Simulation summary

Q: What does HSE06 with spin-orbit coupling where it matters, at 300 K give for PbSnTe$_{2}$ (R$\bar{3}$m)?
A: The HSE06 density-of-states hole mass m$_{dh}$ is 0.09 m₀.

Task: estimate the HSE06 with spin-orbit coupling where it matters, at 300 K result for CuCd$_{2}$GaTe$_{4}$ (I$\bar{4}$2m).
Answer: HSE06 density-of-states hole mass m$_{dh}$ 0.41 m₀

Q: What does HSE06 with spin-orbit coupling where it matters, at 300 K give for ZrCuSiAs-type LaZnAsO (P4/nmm)?
A: The HSE06 density-of-states hole mass m$_{dh}$ is 0.60 m₀.

Q: What does HSE06 with spin-orbit coupling where it matters, at 300 K give for CdAl$_{4}$As$_{4}$Se (R3m)?
A: The HSE06 density-of-states hole mass m$_{dh}$ is 0.65 m₀.

Q: What does HSE06 with spin-orbit coupling where it matters, at 300 K give for CdInSbTe (R3m)?
A: The HSE06 density-of-states hole mass m$_{dh}$ is 0.26 m₀.

Task: estimate the HSE06 with spin-orbit coupling where it matters, at 300 K result for γ-In$_{2}$Se$_{3}$.
Answer: HSE06 density-of-states hole mass m$_{dh}$ 1.40 m₀

Q: What does HSE06 with spin-orbit coupling where it matters, at 300 K give for chalcopyrite AgGaS2 (I-42d)?
A: The HSE06 density-of-states hole mass m$_{dh}$ is 1.13 m₀.

Task: estimate the HSE06 with spin-orbit coupling where it matters, at 300 K result for ZnAl$_{2}$GeN$_{4}$ (I$\bar{4}$2m).
Answer: HSE06 density-of-states hole mass m$_{dh}$ 3.10 m₀